Computed values

With ωB97X-D3(BJ), we obtain for gaseous SiFBrI⁺ (singlet, cation of: bromofluoroiodosilyl radical) an interatomic distance d(Si-F) of 1.550 Å, an interatomic distance d(Si-Br) of 2.095 Å, an interatomic distance d(Si-I) of 2.289 Å, a bond angle ∠(Br–Si–F) of 116 °, a bond angle ∠(Br–Si–I) of 126 ° and a bond angle ∠(F–Si–I) of 118 °.

Calculations on the HfF4 + SiH2Cl2 → HfHF3 + SiHCl2F TS (ligand exchange, gas phase) (2-step reaction in the singlet state, step 2) with ωB97X-D3(BJ) yield a silicon–fluorine distance for the bond that the reaction forms of 1.63 Å and a Mayer bond order for the silicon–fluorine bond established in the course of the reaction of 0.95.

Calculations on gaseous SiF2ClI⁺ (doublet, cation of: chlorodifluoroiodosilane) with ωB97X-D3(BJ) yield a centre-to-ligand Si–F distance of 1.553 Å, an interatomic distance d(Si-Cl) of 1.967 Å, an interatomic distance d(Si-I) of 2.534 Å, a bond angle ∠(Cl–Si–F) of 116 °, a bond angle ∠(Cl–Si–I) of 101 ° and a F-Si-F bond angle of 112 °.

With ωB97X-D3(BJ), we obtain for gaseous SiF2(NiPr2) (name: (diisopropylamido)difluorosilicon) a centre-to-ligand Si–F distance of 1.608 Å, an interatomic distance d(Si-N) of 1.704 Å, a F-Si-F bond angle of 107 °, a F-Si-N bond angle (min.) of 108 ° and a widest angle at silicon between Si–F and Si–N bonds of 109 °.